First-principles data

According to HSE06 (relaxed in HSE06), O_i defect in amorphous In-Zn oxide, cation ratio In:Zn = 1:5 (at a site where it rests at charge 0 as a peroxide ion, with O bonded to Zn at 1.99 Å, Zn at 2.01 Å, Zn at 2.30 Å, and O bonded to Zn at 1.96 Å, Zn at 2.05 Å) (remark: a learned potential made the glass; not checked against measurements, and a related check on crystals missed; the RPA puts such levels lower in energy; one site in one model) has a charge-state transition level (-2/0) under the CBM of 0.37 eV.

At the HSE06 level, V_O–V_Sn in rutile SnO₂ (P4₂/mnm) (charge -1, spin 1/2, about C1 symmetry, nucleus: O with 2 Sn at 2.07 to 2.09 Å, with the most spin) shows a ¹⁷O isotropic hyperfine coupling constant of -50.8 MHz, an electron–nuclear dipolar coupling constant T for ¹⁷O (A∥ = A_iso + 2T) of -134 MHz, an e²qQ/h for ¹⁷O of -14.3 MHz, a quadrupole asymmetry parameter of 0.68, a local spin population from Voronoi analysis of 0.918 electrons and a Ns↑ − Ns↓ in the atom's PAW sphere of 0.013 electrons.

According to HSE06 on r2SCAN geometries, an In atom (bonded to 5 O; 3.26 Å from the defect) at interstitial H (charge +1; as a hydroxyl; nearest metals Ga at 2.4 Å, Zn at 2.4 Å, Zn at 2.6 Å, Zn at 2.9 Å and Zn at 3.2 Å) in amorphous InGaZnO₄ cooled from the melt at 270 K/ps (remark: such values missed their lab check, which had only other elements; a learned potential made the glass) has a ¹¹⁵In quadrupolar coupling constant C_Q of -159 MHz.

According to GGA-PBEsol, S_Si in cubic CoSi (P2₁3) (remark: not checked against measurements) has a ΔEf relative to the most stable S site (Co-rich limit set by E_f = 0 for a native defect) of 0.00 eV, a ΔEf relative to the most stable S site (Si-rich limit set by E_f = 0 for a native defect) of 0.00 eV and a defect formation energy relative to the lowest-energy S site, with chemical potentials halfway between their extremes of 0.00 eV.

At the RPBE//rev-vdW-DF2 level, SiBr₂* on Si-terminated TiSi₂(021) (C49 phase, cell with a < c < b) (remark: the same calculation in rev-vdW-DF2 missed its lab check on binding energies; some starts fell apart, so it may be short-lived) shows a harmonic-oscillator adsorption free energy at 10 Pa, 200 °C of -0.12 eV, a harmonic-oscillator adsorption free energy at 10 Pa, 300 °C of 0.15 eV and a harmonic-oscillator adsorption free energy at 10 Pa, 400 °C of 0.41 eV.

At the r2SCAN+rVV10 level, imidazole adsorbed on amorphous SiO2 with 4.1 F per nm² (coverage 0.69 per nm², intact) (remark: not checked against measurements; distant slab atoms move, so it may depend on the cell's size; one small patch, and a learned potential made the glass; the surface is metastable, as it has a lower form) shows an adsorption energy E_ads (negative = exothermic) of -1.17 eV.

At the r2SCAN + Boltzmann transport with a constant mean free path level, tetragonal Zr₂PdH₂ (I4/mmm) (r2SCAN structure) (remark: not checked against measurements) shows a Δρ⊥/ρ0 (orbital, averaged over three axes, Bλ = 100 T·nm) of 1.2 %, a Δρ⊥/ρ0 (orbital, averaged over three axes, Bλ = 1000 T·nm) of 38 %, a three-axis-averaged longitudinal orbital magnetoresistance at Bλ = 100 T·nm of 0.52 % and a three-axis-averaged longitudinal orbital magnetoresistance at Bλ = 1000 T·nm of 13 %.

According to PBE0-D4//rev-vdW-DF2, solid Zr(C11H19O4)2(OtBu)2 (C11H19O4 has SMILES CC(C)(C)OC(=O)C=C([O-])OC(C)(C)C) (molecular crystal, space group P-1, 4 formula units per primitive cell, an ordered model of a disordered crystal) (remark: the same calculation in rev-vdW-DF2 missed its lab check on differences between like compounds) has a static-lattice sublimation energy of 133.5 kJ mol⁻¹, a Δ_subH at 298 K (approximated by static Δ_subE − 2RT) of 128.6 kJ mol⁻¹ and a D4 dispersion correction to the static sublimation energy of 156.1 kJ mol⁻¹.

According to optB88-vdW//rev-vdW-DF2, the conversion of adsorbed RuF₂ and adsorbed hydrogen into adsorbed RuF and adsorbed HF on Ru(0001) (remark: the same calculation in rev-vdW-DF2 missed its lab check; a lower path, on which other bonds change too, may exist) has an activation barrier from reactants adsorbed at infinite separation of 1.15 eV.

According to harmonic transition-state theory on RPBE//rev-vdW-DF2, the loss of one H atom from adsorbed COH to the Mo(111) surface, leaving CO* and H* has a log10(kf/s⁻¹) at 200 °C of 10.6, a log10(kf/s⁻¹) at 300 °C of 11.1, a log10(kf/s⁻¹) at 400 °C of 11.4 and a log10 of the reverse rate coefficient in s⁻¹ per surface site at 300 °C, for unit coverages of the reacting species of 0.7.

At the HSE06 level, wurtzite Al0.67Sc0.33N with Mg on 4.17% of the cation sites and Hf on 4.17% of the cation sites (stress-free, one quasi-random Al28Sc16Hf2Mg2N48 cell, single domain) (remark: the same calculation in r2SCAN+rVV10 missed its lab check) shows a d33 of 30.0 pm/V, a d31 of -10.6 pm/V, a d15 of -2.2 pm/V and a thin-film piezoelectric coefficient d33,f along c, substrate-clamped of 14.62 pm/V.

According to LAK ΔSCF on r2SCAN geometries, a metal with a share of the trapped electrons at an O vacancy holding one H (charge -1; with two electrons trapped on metals) in amorphous In-Ga-Zn oxide (In:Ga:Zn = 3:1:2) (remark: not checked against measurements; a learned potential made the glass; most sites may ionize in a larger cell; some sites include a lasting rearrangement of the glass; most sites are probably less stable than at charge +1) has a 1σ width of the In 3d core-level shift (CLS) distribution for the 16 sites where that species is In of 0.33 eV.

According to optB88-vdW//r2SCAN+rVV10, the reaction Ru(acac)2(CO)2 → Ru(acac)(CO)2* + acac* (Ru(acac)2(CO)2 = bis(acetylacetonato)dicarbonylruthenium) on bare W(110) (1.48 nm² cell) (remark: not checked against measurements) has a ΔE_rxn (separated reactants → adsorbed products) of -4.88 eV.

According to HSE06-D3(BJ)//r2SCAN+rVV10, the reaction AsH3(g) → AsH2* + H* (dissociative adsorption) at the two atoms of one dimer (bare Si and bare Si) on otherwise H-passivated Si(001)-2×1 surface (2.36 nm² cell) (remark: not checked against measurements) has an adsorption energy before reaction (negative if bound) of -1.00 eV and a reaction energy from separated reactants to product of -2.72 eV.

According to r2SCAN + dilute-defect thermodynamics, trigonal Pt₂Al₃ (P-3m1) (0.2 at.% excess Pt) (remark: this method missed its lab check on diffusion in compounds; a lower path may exist) has a c-axis effective activation energy for diffusion mediated by Pt vacancies at 300 °C, E_f + Em of 6.19 eV, an effective activation energy for diffusion along c via the Al antisite-vacancy pair at 300 °C (formation + migration) of 10.62 eV, an effective activation energy for diffusion along c via the Pt antisite-vacancy pair at 300 °C (formation + migration) of 2.09 eV, an effective Ea of diffusion by the divacancy mechanism at 300 °C, c direction, sum of formation and migration energies of 5.77 eV and an effective activation energy of Pt interstitial diffusion along the c axis at 300 °C (formation + migration) of 3.29 eV.

At the transition-state theory on ωB97M(2)//PBE0-D3(BJ) with Lindemann falloff level, the gas-phase reaction Cu(hfac)2 → Cu(hfac)(CF3) + CF3C(O)CHCO (hfac: hexafluoroacetylacetonate) (remark: the same calculation in ωB97M-V missed its lab check on main-group rates; a bond opens before this saddle, over an unknown barrier) shows a lg(k_upper / s⁻¹) at 300 °C, 100 Pa of N₂ of -8.4.

At the HSE06 on r2SCAN+rVV10 geometries level, wurtzite Al₀.₆₇Sc₀.₃₃N with Mg on 12.5% of the cation sites and compensating vacancies on 4.17% of the N sites (stress-free, one quasi-random Al26Sc16Mg6N46 cell, uniform polarization reversal through the layered hexagonal structure) shows a theoretical E_gap (at the transition state) of 1.42 eV.

According to ωB97X-D3(BJ), an intermediate in the gas-phase oxidative addition of Si₂H₆ to RhCl(CO) to give Rh(SiH₃)₂Cl(CO) (triplet, with both the old and the new bonds) has an interatomic distance for the Si–Si bond that undergoes cleavage of 2.31 angstrom, a Mayer bond order of the breaking Si–Si bond of 0.92, a rhodium–silicon distance for the bond that the reaction forms of 2.67 angstrom and a Mayer bond index of the Rh-Si bond that the reaction creates of 0.32.

According to transition-state theory on rev-vdW-DF2//r2SCAN+rVV10 (no better than guessing on published processes), the initial uptake of MoF6 after the inhibitor aniline (100 Pa; a layer with a one-molecule gap in each cell wherever it stays) on clean W(110) vs. a-Si₃N₄ bearing 4.3 NH₂/nm² and 4.3 NH/nm² (precursor at 10 Pa) (remark: this method missed its lab check on sticking probabilities; first steps on ideal surfaces, not a film's selectivity; one patch of a glass that a learned potential made; the slab has a lower form; this approach missed its lab check on selectivity; uptake on W(110) is rough) has a log10 of the uptake rate ratio of W(110) to Si₃N₄ at 250 °C of 2.2, a log10 of the uptake rate ratio of W(110) to Si₃N₄ at 400 °C of 2.9 and a log10 of the uptake rate ratio of W(110) to Si₃N₄ at 550 °C of 3.3.

According to PBE0-D3(BJ), gaseous In(NHMe)3 has a dipole moment of 1.57 D, a HOMO level of -6.03 eV, a theoretical HOMO-LUMO separation of 5.15 eV, a zero-point energy (ZPE) of 420.0 kJ mol⁻¹, an entropy at 298 K and standard pressure of 460 J/(mol K) and a strongest IR band position (harmonic) of 2980 1/cm.

According to r2SCAN-D4//PBE0-D3(BJ), the gas-phase reaction AsH2(iPr) → AsH3 + propene (remark: not checked against measurements) has a ΔH_rxn at 298 K of 89.7 kJ mol⁻¹.

At the GGA-PBEsol level, C substituting for O in a stack of amorphous SiO₂ sandwiched between TiN(001) electrodes, with 1.7 nm⁻² of excess O (2.7 Å from the electrode's outer plane at interface 1, at a site bonded to 2 Si + 1 Ti, 8.6×10¹³ per cm²) (remark: one site in one model; the defect moves or rebonds away from this site; includes another atom's leaving its site; another form of the defect shifts it differently; only its sign was checked against measurements) shows a ΔΦe, positive for increasing effective work function of 0.48 eV.

According to PBE0-D3(BJ)//ωB97X-D3(BJ), the gas-phase ion-pair formation e⁻ + Si(SiCl3)Cl → SiCl⁺ + SiCl3⁻ + e⁻ (remark: not checked against measurements) has a thermochemical threshold at 0 K of 7.14 eV.

At the LDA level, Al-doped tetragonal (P42/nmc) HfO₂ with Al on 6.25% of cation sites and compensating vacancies on 1.56% of O sites (clamped to the polar phase's (111) plane at +1% biaxial strain, in its own lowest orientation, one quasi-random Hf30Al2O63 cell) (remark: not checked against measurements; the tetragonal cell is distorted, and is tetragonal only on average) shows a shortest lattice parameter of the pseudocubic cell of 5.009 angstrom, a second-longest pseudocubic lattice parameter of 5.018 angstrom and a largest pseudocubic lattice parameter of 5.154 angstrom.